r2SCAN+rVV10 predicts that Cu3AsP (space group P4/nmm, tetragonal) has a magnetic moment of 0.0 μB/atom.
r2SCAN gives Mn6TeO12 (space group R-3, rhombohedral) a magnetic moment of 1.3 μB/atom.